First-principles data

Zn3AgY4 (R-3m) by r²SCAN => imaginary part of the dielectric constant due to interband transitions at 3 eV 11, imaginary part of the dielectric constant due to interband transitions at 5 eV 3.7